{"formula": "ordered Hf₀.₅Zr₀.₅O₂", "sg": "Pc", "case": "Cr dopant on a Hf site, polar orthorhombic phase, Hf/Zr in alternating (001) planes, q = 0, S = 1, approx. C1 symmetry", "xc": "HSE06", "total chromium spin population [electrons]": 2.07, "total hafnium spin population [electrons]": 0.01, "total oxygen spin population [electrons]": -0.10, "total zirconium spin population [electrons]": 0.02}
{"formula": "antiferrodistortive SrTiO₃", "case": "Cr dopant on a Ti site, +1 charge state, S = 1/2, symmetry close to C1", "xc": "HSE06", "remark": "some of the distortion may be the host's own", "total chromium spin population [electrons]": 1.05, "total oxygen spin population [electrons]": -0.06, "total strontium spin population [electrons]": 0.00, "total titanium spin population [electrons]": 0.01}
{"formula": "rutile TiO₂", "case": "Cr dopant on a Ti site, +1 charge state, S = 1/2, symmetry close to C1", "xc": "r2SCAN on HSE06 geometries", "total chromium spin population [electrons]": 1.10, "total oxygen spin population [electrons]": -0.15, "total titanium spin population [electrons]": 0.06}
{"formula": "rutile GeO₂", "case": "Cr dopant on a Ge site, charge 0, S = 1, approximately D2h symmetry", "xc": "PBEsol on HSE06 geometries", "total chromium spin population [electrons]": 1.90, "total germanium spin population [electrons]": 0.05, "total oxygen spin population [electrons]": 0.06}